IrSi (#62), Nb impurity, chemical-potential range limited by precipitation of the pure elements or by vacancies forming spontaneously, without other compounds as competing phases | PBEsol on r2SCAN geometries (remark: the same calculation in r2SCAN missed its lab check; this route is in doubt) | Q (V_Ir mechanism, equilibrium, Ir-rich, from the most stable site): 5.18 eV | Q (V_Ir mechanism, equilibrium, Si-rich, from the most stable site): 3.15 eV